Simulation summary

3C-SiC [F-43m], Au substituting for Si, 1 in 27; DFT (r2SCAN); unit cell dimension a: 4.378 angstrom; average nearest-neighbor distance at the 4-coordinate dopant site: 2.121 angstrom; ΔV_atom/V_atom: 1.496 %
Al4Mo [Cm]; DFT (r2SCAN); electronic DOS in a window of about ±0.4 eV centered on the Fermi energy: 0.337 states/eV per atom
Ga2In3P2As3 [Cm], (010) face, 8.2 Å thick; MACE-MPA-0 (machine-learned potential); surface energy σ: 0.5 J m-2
AuMgSb [F-43m]; hybrid DFT (HSE06); electronic DOS in a window of about ±0.2 eV centered on the Fermi energy: 0.110 states/eV per atom
In6GaN7 [I-4m2]; PET-MAD-S 1.6 (machine-learned potential); GH: 58.78 GPa; VRH Young's modulus: 155.2 GPa; elastic stiffness c11: 244.6 GPa; elastic stiffness c12: 61.65 GPa; elastic stiffness c13: 123.0 GPa; elastic stiffness c33: 190.3 GPa
TaTiSi [P31m], Ge_Si defect (6-fold site), 1 in every 9 substituted; HSEsol (remark: doubtful: the average over energy may be far from the value at the Fermi level itself, and can even change the other way); electronic DOS in a window of about ±0.4 eV centered on the Fermi energy: 0.552 states/eV per atom
Cu6Co3Ti2Zr [Fmmm]; hybrid DFT (HSE06); formation energy per atom: 0.0 eV atom⁻¹
YBr3, neutral Br_Y defect in a sheet, 32-site supercell; DFT (r2SCAN); ionisation energy: 7.0 eV
Ru3HfSc2 [P-3m1], Pd_Ru defect (next to 1 Hf and 7 Sc), 1 in every 18 substituted; hybrid DFT (HSE06); electronic DOS in a window of about ±0.4 eV centered on the Fermi energy: 0.397 states/eV per atom
NiCoB2 [Pmc2_1]; optPBE-vdW; electronic DOS in a window of about ±0.4 eV centered on the Fermi energy: 0.511 states/eV per atom; formation energy referenced to the Pnma phases of CoB and NiB: 10.13 meV atom⁻¹
InNbTi2 [Fm-3m], (110) face, 9.2 Å thick; DFT (r2SCAN); mean nearest-neighbour (NN) spacing: 2.749 angstrom; extent of the slab's atomic coordinates along the surface normal: 7.231 angstrom; shortest interatomic distance: 2.704 angstrom
GeSb4Se7 [P-3m1], I substituting for Se (site 1 of 4), 1 in 21; hybrid DFT (HSE06); calculated HOMO-LUMO energy gap ΔEHL: 0.000 eV
In9Ag3Ni2Pd [P3m1], Zn_Ag defect (site 3 of 3), 1 in every 9 substituted; DFT (r2SCAN); electronic DOS in a window of about ±0.4 eV centered on the Fermi energy: 0.301 states/eV per atom
TaP [I4_1md], Mn_Ta defect, dopant: Mn, 5.56%; hybrid DFT (HSE06) (remark: doubtful: the moment doesn't fit the electron count, so bands are partly filled on this k-mesh); calculated HOMO-LUMO energy gap ΔEHL: 0.000 eV; total magnetic moment per cell: 2.5 Bohr magnetons; largest single-site spin moment (m_max): 3.855 Bohr magnetons
NiCuSbS3 [P2_12_12_1], (010) face, 7.4 Å thick; DFT (LDA) (remark: doubtful: it includes the strain energy of another functional's geometry); surface energy σ: 0.9 J m-2
Sr2B2S5 [P1], Ag_Sr defect (8-fold site), 1 in every 8 substituted; DFT (PBEsol); energy of substitution: 5.2 eV
BiAuTe, thin film exposing the (001) face, ~10 Å thick, indexed on the ordered crystal's axes, outermost Bi replaced by As; DFT (LDA); calculated electronic band gap: 0.0 eV
Sc2AgGa2 [P4/mbm], (100) surface, 6.7 Å film; DFT (r2SCAN); mean nearest-neighbour (NN) spacing: 2.693 angstrom; extent of the slab's atomic coordinates along the surface normal: 5.434 angstrom; shortest interatomic distance: 2.598 angstrom
ZnIrY [Cmcm], Pd_Ir defect, 1 in every 12 substituted; hybrid DFT (HSE06) (remark: doubtful: it includes the strain energy of another functional's geometry); energy of substitution: -0.5 eV
In2Al3PAs4 [Cm]; DFT (r2SCAN); V/N: 24 Å³/atom
Ga4Au2Sc3 [C2/m]; BEEF-vdW; electronic DOS in a window of about ±0.4 eV centered on the Fermi energy: 0.528 states/eV per atom
Pd4AuSn [C2/m], (100) surface, 8.4 Å film; DFT (PBEsol); calculated electronic band gap: 0.0 eV
GaRbP [C2/m], (010) face, 7.9 Å thick; hybrid DFT (HSE06); surface energy σ: 0.3 J m-2
CuScSe2 [P3m1], As_Se defect (3-fold site), 1 in every 18 substituted; DFT (r2SCAN); unit cell dimension a: 3.917 angstrom; c-axis length: 6.276 angstrom; average nearest-neighbor distance at the 3-coordinate dopant site: 2.336 angstrom; ΔV_atom/V_atom: -0.290 %
LaNi4Cu [F-43m], Ag substituting for Cu, 1 in 4; HSEsol; electronic DOS in a window of about ±0.4 eV centered on the Fermi energy: 0.567 states/eV per atom
Cu2Pd2Ba3 [C2/m], (010) face, 4.4 Å thick; DFT (PBEsol); electronic DOS in a window of about ±0.2 eV centered on the Fermi energy: 0.536 states/eV per atom
PtMnSeS3 [Pm]; PBEsol+DMFT (remark: not the ground state); maximum dynamically screened moment of a d shell in the paramagnetic state: 3.280 Bohr magnetons; highest instantaneous on-site magnetic moment of the d electrons: 3.500 Bohr magnetons
8H-ZnS, Ir_Zn defect (site 4 of 4), 1 in every 24 substituted; hybrid DFT (HSE06); calculated widest gap in the density of states around EF: 1.542 eV; calculated HOMO-LUMO energy gap ΔEHL: 1.542 eV; total magnetic moment per cell: 3 Bohr magnetons; largest single-site spin moment (m_max): 1.657 Bohr magnetons [lab value: undoped ZnS (8H, P63mc): band gap 3.83 eV]
Cs2TeCl4Br2 [I4/mmm], (101) surface, 12.2 Å film; hybrid DFT (HSE06); surface energy σ: 0.0 J m-2
Al3GaCo3 [R-3m]; DFT (r2SCAN); electronic DOS in a window of about ±0.4 eV centered on the Fermi energy: 0.402 states/eV per atom; spin polarization near the Fermi level: 25.14 %; largest single-site spin moment (m_max): 0.413 Bohr magnetons
CoRhMnSi [F-43m], (110) face, 6.1 Å thick; hybrid DFT (HSE06) (remark: doubtful); work function: 4.6 eV
Pd5Si [Cmcm], neutral O_i defect, 36-site supercell; DFT (PBEsol); electronic DOS in a window of about ±0.4 eV centered on the Fermi energy: 0.705 states/eV per atom